At the r2SCAN meta-GGA level, Al₂La [#227] (on the lattice of Mg2La) shows an electronic density of states near the Fermi level (within about 0.2 eV) of 0.694 states/eV per atom.

At the PET-OMAD-S (machine-learned potential) level, tantalum arsenide [#43] shows a cell volume per atom of 17.1 Å3/atom.